Simulation summary

r²SCAN run on MgRhPt₂B in P4/mmm finished: formation energy = -0.56 eV/atom